Relaxed structures from a DFT study of the reaction Al(CH3)3* → Al(CH3)2* + CH3* on Al/Rh-terminated RhAl(110) precovered with 15.8 Al per nm²

They can include metastable forms and reference structures, such as a clean host or a free molecule. Learned potentials proposed many of the starting structures, and made any amorphous part.

A slab (Al48Rh32), relaxed in rev-vdW-DF2 with the first 32 atoms held:
80
Lattice="10.3569 0 0 -3.4523 9.7646 0 0 0 27.5" pbc="T T F"
Rh 0.863 1.221 6
Al 3.452 1.221 6
Rh 6.042 1.221 6
Al 8.631 1.221 6
Al 0 3.662 6
Rh 2.589 3.662 6
Al 5.178 3.662 6
Rh 7.768 3.662 6
Rh -0.863 6.103 6
Al 1.726 6.103 6
Rh 4.315 6.103 6
Al 6.905 6.103 6
Al -1.726 8.544 6
Rh 0.863 8.544 6
Al 3.452 8.544 6
Rh 6.042 8.544 6
Al 0 0 8.114
Rh 2.589 0 8.114
Al 5.178 0 8.114
Rh 7.768 0 8.114
Rh -0.863 2.441 8.114
Al 1.726 2.441 8.114
Rh 4.315 2.441 8.114
Al 6.905 2.441 8.114
Al -1.726 4.882 8.114
Rh 0.863 4.882 8.114
Al 3.452 4.882 8.114
Rh 6.042 4.882 8.114
Rh -2.589 7.324 8.114
Al 0 7.324 8.114
Rh 2.589 7.324 8.114
Al 5.179 7.324 8.114
Rh 0.853 1.222 10.225
Al 3.442 1.209 10.224
Rh 6.055 1.216 10.198
Rh 2.579 3.664 10.193
Al 5.191 3.674 10.23
Rh 7.775 3.662 10.228
Rh -0.873 6.104 10.225
Al 1.716 6.091 10.224
Rh 4.329 6.098 10.198
Rh 0.853 8.547 10.193
Rh 6.048 8.544 10.229
Al 3.465 8.556 10.23
Al 8.635 1.222 10.278
Al -0.006 3.659 10.269
Al 6.908 6.104 10.278
Al -1.732 8.542 10.269
Al 10.352 0.007 12.336
Rh 4.315 2.439 12.281
Al 6.908 2.416 12.312
Al 1.727 2.462 12.309
Al 3.451 4.878 12.305
Al 8.626 4.89 12.335
Al 0.001 7.344 12.309
Rh 2.588 7.321 12.281
Al 5.182 7.298 12.312
Al 1.725 9.76 12.305
Rh 2.606 0.007 12.404
Rh 0.88 4.889 12.404
Rh 6.025 4.869 12.435
Rh 4.299 9.751 12.435
Rh -0.861 2.448 12.459
Rh -2.587 7.33 12.46
Al 3.345 1.499 14.467
Al 5.312 3.275 14.495
Al 1.618 6.381 14.467
Al 3.586 8.157 14.495
Al 8.935 0.211 14.84
Al 6.24 0.829 14.817
Al 0.475 2.083 14.824
Al 8.179 2.677 14.841
Al 2.427 3.942 14.823
Al -0.282 4.544 14.769
Al 7.21 5.094 14.838
Al 4.514 5.712 14.818
Al -1.25 6.966 14.824
Al 6.453 7.56 14.841
Al 0.702 8.824 14.822
Al -2.008 9.427 14.769
